DFT results

PET-MAD-S 1.6 (machine-learned potential) gives Hf₄NbN₅ (hafnium niobium nitride) (space group I4/mmm) a C44 of 54.73 GPa, a ν (Hill average) of 0.302, a longitudinal wave speed c_L in a polycrystal of 5.420 km s⁻¹, a speed of sound (shear waves, polycrystal) of 2.885 km s⁻¹ and a Debye temperature from elastic constants of 425.3 K.

PET-OMat-S (machine-learned potential) predicts that W₅Te₈ (tungsten telluride) (space group P3̄m1) has a C44 of 54.04 GPa.

PET-OMAD-S (machine-learned potential) gives TiWN (titanium tungsten nitride) (space group P4/nmm) a C44 of 89.13 GPa, a ν (Hill average) of 0.302, a longitudinal wave speed c_L in a polycrystal of 5.485 km s⁻¹, a speed of sound (shear waves, polycrystal) of 2.922 km s⁻¹ and a Debye temperature from elastic constants of 426.8 K.

EAM (force field) gives the Fe-Co-Ni compound Fe₂CoNi (space group R3m) a C44 of 40.55 GPa.

MACE-MPA-0+D3(BJ) (machine-learned potential) predicts that InGaS2 (space group P-6m2) has a C44 of 6.50 GPa.

MACE-MPA-0 (machine-learned potential) predicts that YIn₂GaO₆ (yttrium indium gallium oxide) (space group R3) has a C44 of 56.09 GPa, a ν (Hill average) of 0.324, a longitudinal wave speed c_L in a polycrystal of 5.950 km s⁻¹, a speed of sound (shear waves, polycrystal) of 3.033 km s⁻¹ and a Debye temperature from elastic constants of 433.2 K.

PET-OMat-S (machine-learned potential) predicts that ordered AlAs₀.₅Sb₀.₅ (space group P3m1) has a C44 of 27.14 GPa.

GFN1-xTB (tight binding) predicts that Al₂GaPAs₂ (space group I4̄m2) has a C44 of 42.31 GPa.